Within GGA-PBEsol, BaSrHfTiO6 (F-43m) (-2.25% biaxial strain in the (001) plane) is found to have a volume per atom of 13 Å³/atom.
Within r2SCAN+SOC, trigonal Ta3Nb2VN6 (P3) (remark: doubtful: it includes the strain energy of another functional's geometry) is found to have a formation energy of -1.3 eV per atom.
Within GFN1-xTB (tight binding), 4H-SiC (+1.5% isotropic strain within the (0001) plane) is found to have a strain energy of 7.569 meV atom⁻¹ and a half-trace of the in-plane stress tensor (compression negative) of 6.996 GPa.
Within LDA, tetragonal InNbO4 (P-4m2) (pressurized to 2 GPa) (remark: doubtful) is found to have a conduction-band effective mass of 0.67 m_0.
monoclinic BiSb5Te9 (Cm) was studied in PBE+D3(BJ), where its shortest Te–X distance (X in the first shell) equals 2.991 Å and its longest center-to-vertex distance in the Te coordination polyhedron equals 3.208 Å.
Within GGA-PBEsol, trigonal LiCdCoF6 (P-31c) (spin polarisation off) is found to have a volume per atom of 11 Å³/atom.
Within HSE06@PBE, beta-Ge3N4 (P63 starting geometry) is found to have a theoretical energy band gap of 3.6 eV.
tetragonal SnSi2 (I4/mmm) was studied in PW91, where its average DOS within approximately ±0.2 eV of the Fermi level equals 0.469 states/eV per atom and its average band velocity magnitude at EF equals 11.75 10⁵ m/s.
Within LDA, orthorhombic ordered W0.75Mo0.25S2 (Imm2) (+0.75% isotropic strain within the (010) plane) is found to have a hole effective mass mh* harmonically averaged over directions of 0.619 m_0.
monoclinic ordered Sn0.4Si0.6O2 (C2) was studied in MACE-MPA-0 (machine-learned potential), where its formation energy equals -2.3 eV per atom.
Within GGA-PBE, In2GaSb3 (Cc) (+0.5% biaxial strain in the (010) plane) is found to have a strain energy of 0.360 meV atom⁻¹ and a half-trace of the in-plane stress tensor (compression negative) of 0.374 GPa.
tetragonal In2GaP3 (I-4m2) (-3% isotropic strain within the (110) plane) was studied in GGA-PBEsol (remark: without LO-TO splitting), where its ω_max(Γ) equals 349 cm^-1.